With DFT (r2SCAN), we obtain for tetragonal Ti2Te [I4/mmm, no. 139] a Re εr at 633 nm wavelength of 4.3 and an imaginary part of the dielectric function at 633 nm of 25.

With DFT (r2SCAN), we obtain for hexagonal Zr2Co3Cu [P63/mmc, no. 194] a volume scaling exponent of the magnetic moment of 1.57 and an inverse volume compressibility of 148 GPa.

Calculations on monoclinic KC6HO4Cl2·2H2O [P21/c, no. 14] with r2SCAN+rVV10 yield an occupation n_2p per O atom of 4.7, an occupied O 2p band center relative to the valence band maximum of -4.26 eV, an occupation n_3p per Cl atom of 5.0 and an occupied Cl 3p band center relative to the valence band maximum of -3.61 eV.

Calculations on rhombohedral La2RhAg [R3m, no. 160] with DFT (r2SCAN) yield a perceptual lightness L* of 75, a CIELAB a* of 0.00, a CIELAB b* (+ yellow, − blue) of 3 and a chroma in the CIE L*a*b* colour space of 3.

With DFT (r2SCAN), we obtain for monoclinic ZnTeI [C2/m, no. 12] a r2SCAN Eg w/o SOC of 1.42 eV.

Calculations on monoclinic Y6GaAs2Se3 [C2/m, no. 12] with DFT (r2SCAN) yield an absorptive part of the interband relative permittivity at 3 eV of 7.6 and an absorptive part of the interband relative permittivity at 5 eV of 7.1.

Calculations on monoclinic Li2NiMnTi2O8 [C2/m, no. 12] with r2SCAN+U yield a total magnetic moment per atom of 0.00 μB per atom.

Calculations on orthorhombic MgAg4Al [Amm2, no. 38] with DFT (r2SCAN) yield an absorptive part of the interband relative permittivity at 0.5 eV of 70, an absorptive part of the interband relative permittivity at 0.75 eV of 23, an absorptive part of the interband relative permittivity at 1 eV of 13, an absorptive part of the interband relative permittivity at 1.25 eV of 10, an absorptive part of the interband relative permittivity at 1.5 eV of 8.6 and an absorptive part of the interband relative permittivity at 2 eV of 11.

Calculations on hexagonal TaCo [P63/mmc, no. 194] with DFT (r2SCAN) yield a perceptual lightness L* of 80, a CIELAB a* of 1, a CIELAB b* (+ yellow, − blue) of 3 and a chroma in the CIE L*a*b* colour space of 3.

Calculations on ZrAuGa [F-43m] with DFT (r2SCAN) yield a splitting of the top two valence bands of 0.00 eV.

Calculations on trigonal SmTbO2Se [P3m1, no. 156] with DFT (r2SCAN) yield a splitting of the top two valence bands of 0.00 eV.

Calculations on trigonal Sc3Pd4Al2 [P-3m1, no. 164] with DFT (r2SCAN) yield a perceptual lightness L* of 73, a CIELAB a* of 8, a CIELAB b* (+ yellow, − blue) of 8 and a chroma in the CIE L*a*b* colour space of 11.